First-principles data

CaCu2Al, film with its surfaces parallel to the (11-20) planes, thickness ≈ 10 Å, Ga substituted for the outermost Al
functional: DFT-PBEsol
computed band gap: 0.00 eV

ordered RhZn2Ge0.5Si0.5 (P-6m2, no. 187), (11-20) facet, slab thickness = 4.1 Å
functional: DFT-PBEsol
computed band gap: 0.00 eV

Zr2SSe3 (Pmn21), sheet, 4 layers
functional: mBEEF
computed band gap: 0.75 eV

YScCSe (R3m, no. 160)
functional: GW (G0W0@r2SCAN)
computed band gap: 0.75 eV